Calculated properties

r2SCAN+rVV10 gives a surface N atom (bonded to 2 Si, and to Si of the adsorbate; 0.2 Å below the adsorbate-free surface's top heavy atom) beside reacted SiF4 (split into F3Si (on N and Si) and F (on Si)) on bare (0001) face of beta-Si$_{3}$N$_{4}$ (adsorption density 0.67 nm⁻²) (remark: the surface is metastable, as it has a lower form; other products may be lower) a smallest bonded N–Si distance of 1.75 Å, a longest N–Si bond length of 1.78 Å and a surface–adsorbate N–Si bond length of 1.67 Å.